First-principles data

crystal	space group	method	remark	ε(0)
cubic Li$_{8}$Se$_{3}$S	Pm$\bar{3}$m	DFT (PBEsol)	-	7.8
rhombohedral ScY$_{2}$GaN$_{4}$	R$\bar{3}$m	DFT (PBEsol)	-	56.2
orthorhombic B$_{3}$P$_{2}$N	Imm2	DFT (PBEsol)	doubtful	9.8
cubic K$_{8}$TeSe$_{3}$	Pm$\bar{3}$m	DFT (PBEsol)	-	6.2